amorphous AlSiO (atomic ratio Al:Si:O = 25:12.5:62.5), C_O center, arithmetic mean over sites
functional: r²SCAN
remark: the same calculation in HSE06 failed its lab check; a learned potential made the glass
trap level Et − Ev (+/2+): 1.64 eV
trap level Et − Ev (0/+): 1.85 eV
trap level Et − Ev (−/0): 2.19 eV
trap level Et − Ev (2−/−): 3.19 eV
trap level Et − Ev (0/2+): 1.75 eV
trap level Et − Ev (−/+): 2.02 eV